First-principles data

bare α-Al2O3 (1-102) substrate, O atom (bonded to C, and to Al of the surface) of intact adsorbed acetic acid, θ = 0.82 nm⁻² by HSE06 ΔSCF on r2SCAN+rVV10 geometries (remark: not checked against measurements; at best metastable, as a reacted form is lower) → O 1s XPS chemical shift referenced to the O atom bonded to C in the free AcOH molecule -1.22 eV
amorphous multicomponent oxide with In, Ga and Zn cations in a mole ratio of 1:4:1, O atom (neighbours Ga at 1.84 Å (which has 4 O), Ga at 1.87 Å (4 O), Ga at 1.88 Å (4 O); 2.55 Å from the defect) at an O vacancy (charge 0; the missing O was bonded to 3 Ga; nearest metals Ga at 1.4 Å, Ga at 1.7 Å, Ga at 2.4 Å, Ga at 3.5 Å and In at 3.6 Å) by HSE06 ΔSCF on r2SCAN geometries (remark: not checked against measurements; a learned potential made the glass) → EB(O 1s) − ⟨EB(O 1s, defect-free film)⟩ 0.94 eV
amorphous InGaZnO4 quenched at 3 K/ps, O atom (neighbours Ga at 1.87 Å (which has 4 O), In at 2.15 Å (6 O), In at 2.16 Å (4 O); 2.44 Å from the defect) at interstitial H (charge -1; as H on metal; nearest metals Ga at 1.8 Å, In at 1.9 Å, Ga at 2.6 Å, In at 2.8 Å and Zn at 3.5 Å) by r2SCAN ΔSCF (remark: not checked against measurements; a learned potential made the glass; usually not the lowest form at this charge; includes a lasting rearrangement of the glass; without the cell's charged background, about 0.2 eV higher per unit of positive charge) → EB(O 1s) − ⟨EB(O 1s, defect-free film)⟩ -0.64 eV
monoclinic zirconium(IV) oxide, Ca(Zr)–V(O) center, charge 0, on the O site with 3 Zr at 2.05 to 2.16 Å, atom: O with 2 Zr at 1.98 to 2.08 Å and 1 Ca at 2.20 Å, 2.2 Å from the defect by PBEsol ΔSCF on r2SCAN geometries (remark: such values missed their lab check) → O 1s BE shift referenced to the same crystallographic site in the pristine host -0.53 eV, O 1s binding energy minus its site-averaged value in the defect-free lattice -0.75 eV
Ga-Zn-O in the amorphous phase (Ga:Zn at. ratio 2:1), O atom (neighbours Ga at 1.86 Å (which has 4 O), Ga at 1.87 Å (4 O), Zn at 1.98 Å (4 O); 2.4 Å from the defect) at an O vacancy (charge +2; the missing O was bonded to 2 Ga and 1 Zn; nearest metals Zn at 1.7 Å, Ga at 2.2 Å, Ga at 2.6 Å, Ga at 3.1 Å and Zn at 3.1 Å) by r2SCAN ΔSCF (remark: not checked against measurements; a learned potential made the glass; includes a lasting rearrangement of the glass; without the cell's charged background, about 0.2 eV higher per unit of positive charge) → EB(O 1s) − ⟨EB(O 1s, defect-free film)⟩ 0.60 eV
HfO2 on InGaZnO4 (both amorphous), O atom (bonded to 1 H at 0.97 Å, 1 Ga at 1.81 Å and 1 Zn at 2.05 Å; bonded to the added H; 5.9 Å into the amorphous InGaZnO4 from the interface) at an O vacancy with added 2 H (charge +4; 5.5 Å into the amorphous InGaZnO4 from the interface) in a stack by HSE06 ΔSCF (remark: atoms' shifts narrowly missed their lab check; one small model of the interface; includes a wider rearrangement of the stack; atoms move off their sites; the passivant doesn't stay bonded at the defect) → O 1s core-level shift relative to the same atom in the defect-free structure 2.08 eV
amorphous multicomponent oxide with In, Ga and Zn cations in a mole ratio of 2:1:3, O atom (neighbours Zn at 2.00 Å (which has 4 O), In at 2.07 Å (4 O), Zn at 2.13 Å (4 O), In at 2.20 Å (4 O); 3.01 Å from the defect) at an O vacancy holding two H (charge 0; as two H on metals; the missing O was bonded to 4 In; nearest metals In at 2.2 Å, In at 2.3 Å, In at 2.4 Å, In at 2.8 Å and Zn at 3.0 Å) by LAK ΔSCF on r2SCAN geometries (remark: not checked against measurements; a learned potential made the glass) → EB(O 1s) − ⟨EB(O 1s, defect-free film)⟩ 0.08 eV
SiO2 film on the Si(001) substrate, O atom (bonded to 2 Si at 1.63 Å with an angle of 128°; 1.5 Å from the defect's centre; 1.8 Å into the amorphous SiO2 from the interface) at a regular Si-Si bond with added 2 F (charge 0; 1.1 Å into the amorphous SiO2 from the interface) in a stack by HSE06 ΔSCF (remark: atoms' shifts narrowly missed their lab check; one small model of the interface; atoms move off their sites) → O 1s core-level shift relative to the same atom in the defect-free structure 0.17 eV
glassy In2O3, O atom (of a hydroxyl; neighbours In at 2.16 Å (which has 6 O), In at 2.28 Å (5 O), In at 2.40 Å (6 O); H at 1.028 Å; 1.03 Å from the defect) at interstitial H (charge -1; as a hydroxyl; nearest metals In at 2.3 Å, In at 2.7 Å, In at 2.7 Å, In at 2.8 Å and In at 3.1 Å) by HSE06 ΔSCF on r2SCAN geometries (remark: a learned potential made the glass; it may ionize in a larger cell; metals trap two of the electrons, and in HSE06 such forms are almost never as stable as charge +1; includes a lasting rearrangement of the glass; without the cell's charged background, about 0.2 eV higher per unit of positive charge) → EB(O 1s) − ⟨EB(O 1s, defect-free film)⟩ 0.44 eV
hydroxylated α-cristobalite SiO2(101) (single silanols, 4.9 OH/nm²), O atom (in Cl2H2O2V; bonded to H and V; accepting an H bond from O; one of 2 alike) of the adsorbed product of the step O-VOCl2* + H2O → O-VCl2(OH)2* (earlier: VOCl3 binds at O-H and loses Cl as HCl), θ = 0.61 nm⁻² by PBEsol ΔSCF on r2SCAN+rVV10 geometries (remark: not checked against measurements; the product may have lower forms) → O 1s XPS chemical shift referenced to the O atom bonded to V in the free VOCl3 molecule -1.06 eV
amorphous multicomponent oxide with In, Ga and Zn cations in a mole ratio of 4:1:1, O atom (neighbours Ga at 1.96 Å (which has 5 O), In at 2.19 Å (6 O), In at 2.19 Å (5 O), In at 2.32 Å (7 O); 3.99 Å from the defect) at an O vacancy with one H 2.6 Å away (charge -1; as H on metal; the missing O was bonded to 3 In and 1 Zn; the metals nearest to the vacant site are Ga at 1.7 Å, In at 1.7 Å, In at 2.5 Å, In at 2.9 Å and Zn at 3.2 Å) by LAK ΔSCF on r2SCAN geometries (remark: not checked against measurements; a learned potential made the glass; metals trap two of the electrons, and in HSE06 such forms are almost never as stable as charge +1; without the cell's charged background, about 0.2 eV higher per unit of positive charge) → EB(O 1s) − ⟨EB(O 1s, defect-free film)⟩ -0.46 eV
a-SiO2-coated a-InGaZnO4 (model structure 2), O atom (bonded to 2 Ga at 1.84 to 1.86 Å and 1 Zn at 2.06 Å; 2.6 Å from the defect's centre; 3.3 Å into the amorphous InGaZnO4 from the interface) at an O vacancy with 2 N in place of 2 O beside it (charge +5; spin moment 1 μB; 4.0 Å into the amorphous InGaZnO4 from the interface) in a stack by PBEsol ΔSCF on HSE06 geometries (remark: atoms' shifts narrowly missed their lab check; one small model of the interface; the mean of any spin-split line; includes a wider rearrangement of the stack; an unsure alignment; atoms move off their sites; the defect has rebonded away from its first site) → O 1s chemical shift from the average binding energy in the bulk-like region of the amorphous InGaZnO4 in the absence of the defect 1.20 eV